Task: estimate the HSE06 hybrid DFT result for trirutile lithium hexafluorotitanate (ε_biax = -1.5% in the (001) plane).
Answer: calculated VBM–CBM gap 6.69 eV

Q: What does MS2 give for alpha′-CoFe?
A: The calculated VBM–CBM gap is 0.00 eV.
Experiment gives CoFe (phase not stated) a band gap of 0 eV (metallic, no gap).

Q: What does DFT (PBE) give for Ge2In2O5 (P-3m1)?
A: The calculated VBM–CBM gap is 0.29 eV.

Task: estimate the PBE0@PBE result for HfSi2N4 (Pm).
Answer: calculated VBM–CBM gap 4.45 eV

Q: What does r2SCAN meta-GGA give for MgPdTe4 (P2_1/c) (biaxially strained by +1% in the (010) plane, cell otherwise fixed)?
A: The calculated VBM–CBM gap is 0.00 eV.

Task: estimate the optB88-vdW result for Ti4N4SO (Cm) ([100]–[010] shear strain: +4.5%).
Answer: calculated VBM–CBM gap 1.66 eV

Task: estimate the PBE0@PBE result for Al2PAs (R3m).
Answer: calculated VBM–CBM gap 2.69 eV

Task: estimate the GW (G0W0 from PBE) result for cubic lead titanate.
Answer: calculated VBM–CBM gap 3.03 eV

Task: estimate the HSE06 hybrid DFT result for cubic perovskite strontium titanate.
Answer: calculated VBM–CBM gap 3.35 eV
In experiments on SrTiO3 (Pm-3m), the band gap is 3.25 eV (perovskite, indirect).

Q: What does PBE+D3(BJ) give for HfZrS4 (P-3m1) (uniaxial [1-100] strain of -2.4%)?
A: The calculated VBM–CBM gap is 0.62 eV.

Task: estimate the HSE06 hybrid DFT result for Ga3B5N6P2 (P3m1) (with the lattice vectors of Al3B5N6P2).
Answer: calculated VBM–CBM gap 0.00 eV

Task: estimate the HSE06 hybrid DFT result for MgCdNF (P3m1) (P = 1.5 GPa).
Answer: calculated VBM–CBM gap 0.24 eV